Crystal, Symmetry, Functional, Result
cubic V₄TiO₁₂, P2₁3, r2SCAN+U, theoretical density 2.76 g/cc; signed distance to the hull of all other phases (positive above) 40 meV atom⁻¹
tetragonal SrLi₄K₂Ge₈Si₁₆P₂₄, P4/m, DFT-r2SCAN, theoretical density 2.70 g/cc; signed distance to the hull of all other phases (positive above) 47 meV atom⁻¹; atomization energy per atom 3.88 eV per atom
cubic ScNi₆O₈, Fm-3m, DFT-r2SCAN, theoretical density 5.03 g/cc; atomization energy per atom 5.15 eV per atom; D(E_F) 0.509 per eV per atom
monoclinic LuSb₃O₉, P2₁/m, DFT-r2SCAN, theoretical density 7.28 g/cc; signed distance to the hull of all other phases (positive above) -11 meV atom⁻¹; atomization energy per atom 4.86 eV per atom